tetragonal CdSnWO₆ (space group P4₂nm), (100)-oriented surface, 4.8 Å thick film by HISS -> theoretical VBM–CBM gap 5.0 eV
CoIn2 (space group Fddd), (100) surface, 7.7 Å film by r²SCAN -> theoretical VBM–CBM gap 0.0 eV
monoclinic V₁₀Mo (space group C2/m), (001)-oriented surface, 11.2 Å thick film by r²SCAN -> theoretical VBM–CBM gap 0.0 eV
monoclinic ZrTaSn₂Se₈ (space group P2/m), isolated sheet, 2-layer-thick film by HSE06+D3(BJ) -> theoretical VBM–CBM gap 0.0 eV